DFT results

Task: estimate the HSE06 result for Mg substituting for Si in YSi2 (P6/mmm) (1 in 16).
Answer: substitution energy E_sub -0.06 eV

Task: estimate the HSE06 result for sulfur replacing phosphorus (site 1 of 2) in Al3P2Sb (P3m1) (1 in 18) (remark: doubtful: it includes the strain energy of another functional's geometry).
Answer: substitution energy E_sub 0.51 eV

Task: estimate the HSE06 result for Cd substituting for Ag in BaScAgS2Se (Cmcm) (1 in 6) (remark: doubtful: it includes the strain energy of another functional's geometry).
Answer: substitution energy E_sub 0.80 eV

Task: estimate the HSE06 result for palladium replacing magnesium (site 1 of 2) in magnesium orthosilicate (P-3m1) (1 in 8).
Answer: substitution energy E_sub 5.54 eV